First-principles data

Q: What does DFT-PBEsol give for a (110) slab of W2MoCo3 [Pmm2, #25] (6.4 Å thin film)?
A: The surface formation energy is 2.86 J m⁻².

Task: estimate the DFT-r2SCAN result for the (100) surface of Ti2Ru3Ni2Al3 [C2/m] (11.9 Å film).
Answer: average distance from each atom to its closest neighbor 2.457 Å, film thickness measured between the outermost atomic centers 10.66 Å and minimum atomic pair distance r_min 2.309 Å

Task: estimate the DFT-PBEsol result for an In substitutional on Al (InAl) (site 3 of 4) in Ti3Al7 [P-1, #2] (substitution level 1/21).
Answer: DOS within ~0.4 eV of E_F 0.478 states/eV per atom

Q: What does DFT-HSE06 give for ordered Pd4Te0.5Se0.5 [C2, #5]?
A: The DOS within ~0.4 eV of E_F is 0.488 states/eV per atom.

Q: What does DFT-r2SCAN give for MgZn5S3Se3 [Pm, #6]?
A: The unit cell dimension a is 6.827 Å, the unit cell dimension b is 3.932 Å and the length of lattice vector c is 9.670 Å.

Q: What does DFT-PBEsol give for In3Se4 [Fd-3m, #227]?
A: The volume per atom is 27.3 Å3/atom.

Q: What does DFT-PBEsol give for a P substitutional on Ge (PGe) (next to 2 Ge and 2 Si) in Sn3Ge4Si5 [Pm, #6] (substitution level 1/8)?
A: The energy of substitution is 0.42 eV.

Task: estimate the rVV10 result for a sheet of Sb2STe2 [Pm] (2 layers) (remark: doubtful).
Answer: conduction band minimum below the vacuum level 5.12 eV

Q: What does MACE-MPA-0 (machine-learned potential) give for a (11-20) slab of AgInTe2 [P3m1, #156] (6.8 Å thin film)?
A: The surface formation energy is 0.17 J m⁻².

Q: What does r2SCAN+SOC give for a Ga substitutional on Sn (GaSn) (site 1 of 2) in TiPt12Sn3 [P4/mmm, #123] (substitution level 1/6) (remark: doubtful: it includes the strain energy of another functional's geometry)?
A: The energy of substitution is -0.45 eV.

Q: What does DFT-r2SCAN give for a Zn substitutional on Co (ZnCo) (3-fold site) in Mn2Co21B6 [Fm-3m, #225] (substitution level 1/21)?
A: The energy of substitution is 0.39 eV.

Task: estimate the DFT-r2SCAN result for a neutral vacant Ir site (VIr) (site 3 of 3) in Ti6WIr5 [Cmmm, #65] (36-site supercell) (remark: doubtful: the result may have an error that comes from the set-up or the analysis).
Answer: mean outward relaxation of the nearest neighbours around the defect -0.045 Å

Task: estimate the DFT-r2SCAN result for TaCo2Al5 [P2/m, #10].
Answer: volume per atom 14.0 Å3/atom

Task: estimate the SCAN result for Sr2Pd4GeBi3 [P-4m2, #115].
Answer: DOS within ~0.4 eV of E_F 0.481 states/eV per atom

Q: What does WC give for Pb7S3Se2Te2 [P1, #1]?
A: The calculated largest spacing between adjacent energy levels near the Fermi level is 0.275 eV and the calculated energy separation between the highest filled and lowest empty states is 0.275 eV.

Task: estimate the DFT-PBEsol result for a neutral vacant Si site (VSi) (site 2 of 7) in TiSi7C8 [Cm, #8] (32-site supercell) (remark: doubtful: the cell, or its vacuum, may be too small for this result).
Answer: calculated largest spacing between adjacent energy levels near the Fermi level 1.014 eV and calculated energy separation between the highest filled and lowest empty states 1.014 eV

Task: estimate the rVV10 result for Mo3WSeS7 [Cm, #8].
Answer: volume per atom 18.9 Å3/atom

Task: estimate the MGGAC result for La8SiSb5 [I-4].
Answer: DOS within ~0.4 eV of E_F 0.882 states/eV per atom

Q: What does PET-OMat-S (machine-learned potential) give for a Fe substitutional on Ir (FeIr) in Mg3TaIr4 [P4/mmm, #123] (substitution level 1/16)?
A: The energy of substitution is 1.63 eV.

Q: What does DFT-r2SCAN give for a (110) slab of TaWSi4 [P4/mmm, #123] (9.1 Å thin film)?
A: The average distance from each atom to its closest neighbor is 2.573 Å, the film thickness measured between the outermost atomic centers is 6.980 Å and the minimum atomic pair distance r_min is 2.492 Å.

Q: What does DFT-r2SCAN give for BaPd2Bi3 [R-3m, #166]?
A: The unit cell dimension a is 8.790 Å and the length of lattice vector c is 16.50 Å.

Q: What does DFT-PBEsol give for an Y substitutional on Sc (YSc) (15-fold site) in Sc5Si3 [P63/mcm, #193] (substitution level 1/30)?
A: The DOS within ~0.4 eV of E_F is 0.703 states/eV per atom.

Q: What does DFT-r2SCAN give for a (001) slab of YZr5Zn6 [Immm, #71] (14.1 Å thin film)?
A: The average distance from each atom to its closest neighbor is 2.854 Å, the film thickness measured between the outermost atomic centers is 12.04 Å and the minimum atomic pair distance r_min is 2.807 Å.

Q: What does DFT-r2SCAN give for neutral H in an interstitial position (H_i) in SrMg2Rh2 [I4/mmm, #139] (25-site supercell)?
A: The DOS within ~0.4 eV of E_F is 0.375 states/eV per atom.